According to HISS, an intact Si–O bond close to the SiO$_2$/GaN(1$\bar{1}$00) interface (1.3 Å into the amorphous SiO2 from interface 1, total charge 0, reaction: Si-O + HF → Si-F + H-O) (remark: one path at one site in one model; an end point may not be fully relaxed; not checked against measurements) has an energy of the initial state relative to the neutral site alone and HF in the gas of 0.08 eV, an energy of the transition state relative to the neutral site alone and HF in the gas of 1.90 eV and an energy of the final state relative to the neutral site alone and HF in the gas of 1.11 eV.
According to HISS, a regular Si-O bond near the interface of SiO$_2$ on Si$_{0.75}$Ge$_{0.25}$(001) strained to Si (0.8 Å into the amorphous SiO2 from interface 1, total charge 0, reaction: Si-O + HF → Si-F + H-O) (remark: one path at one site in one model; not checked against measurements) has an energy of the initial state relative to the neutral site alone and HF in the gas of -0.08 eV, an energy of the transition state relative to the neutral site alone and HF in the gas of 1.70 eV and an energy of the final state relative to the neutral site alone and HF in the gas of 1.30 eV.
At the HSE06 level, a regular Si-Si bond site near the interface in model 2 of the SiO$_2$/Si(001) stack (1.9 Å into the Si from interface 1, total charge 0, reaction: Si-Si + HF → Si-F + H-Si) (remark: one path at one site in one model; an end point may not be fully relaxed; the path dips below its start; the reactants have a lower arrangement; not checked against measurements) shows an energy of the initial state relative to the neutral site alone and HF in the gas of 0.11 eV.
According to HISS, an O vacancy near the interface of SiO$_2$ on both polar faces of 4H-SiC (3.5 Å into the amorphous SiO2 from interface 1, the Si face, (0001), of 4H-SiC against SiO2, total charge 0, reaction: Si-Si + HF → Si-F + H-Si) (remark: one path at one site in one model; only one step of a longer route, starting from an intermediate; not checked against measurements) has an energy of the initial state relative to the neutral site alone and HF in the gas of 0.37 eV, an energy of the transition state relative to the neutral site alone and HF in the gas of 1.23 eV and an energy of the final state relative to the neutral site alone and HF in the gas of -2.52 eV.
According to HSE06, a regular Si-Si bond near the interface of SiO2 on relaxed Si0.25Ge0.75(001) (0.7 Å into the Si0.25Ge0.75 from interface 2, total charge 0, reaction: Si-Si + HF → Si-F + H-Si) (remark: one path at one site in one model; not checked against measurements) has an energy of the initial state relative to the neutral site alone and HF in the gas of 0.02 eV, an energy of the transition state relative to the neutral site alone and HF in the gas of 1.86 eV and an energy of the final state relative to the neutral site alone and HF in the gas of 0.07 eV.
According to r²SCAN, near-interfacial V_O in an amorphous La$_2$O$_3$/SiO$_2$ bilayer, both layers amorphous (1.2 Å into the amorphous SiO2 from interface 1, total charge 0, reaction: Si-Si + HF → Si-F + H-Si) (remark: one path at one site in one model; may include a change elsewhere in the stack; not checked against measurements) has an energy of the initial state relative to the neutral site alone and HF in the gas of -0.59 eV and an energy of the transition state relative to the neutral site alone and HF in the gas of 0.93 eV.